First-principles data

## bare buckled-dimer Si(100)-p(2×2) + F (10.2 nm⁻²), recoil ejection of SiF2 from the surface, 5.413 eV of recoil energy imparted along the outward normal to the entire SiF2 moiety, attached via 2 Si–Si bonds with its Si lying 1.49 Å beneath the topmost atom, 1.18 nm² simulation cell, 0 K, single run
r2SCAN molecular dynamics results
largest slab-atom displacement at the moment the ejected SiF2 comes clear: 1.21 Å